Calculated properties

Compound  Space group  Theory  Result
GaGeBi₂  Fm3̄m  SevenNet-l3i5 (machine-learned potential)  formation energy 0.2 eV atom⁻¹
LaSb2  Cmmm  vdW-DF2  D(E) averaged from about 0.2 eV below to about 0.2 eV above E_F 0.541 states/eV per atom